First-principles data

Formula	System	Theory	Adiabatic IE [eV]
gaseous Pt(CO)3	name: tricarbonylplatinum	CCSD(T)//ωB97X-D3(BJ)	8.45